First-principles data

Compound & Space group & Method & Result \\
\hline
rhombohedral ZnMoN$_{2}$ & #160 & Meep, on r2SCAN with the gap of HSE06 & wire-grid PER at 193 nm 28.9 dB; wire-grid transmission for the passed polarisation at 193 nm 30 % \\
tetragonal NiPd$_{4}$O$_{5}$ & #84 & r2SCAN+U with the gap of HSE06, with independent particles & imaginary part of the film's refractive index at 365 nm 1.28; film RI at 365 nm 3.36 \\